Calculated properties

According to HSE06 hybrid DFT, ordered GeTe0.75Se0.25 (space group R-3m) (remark: doubtful: it includes the strain energy of another functional's geometry) has an energy of formation of -0.08 eV/atom.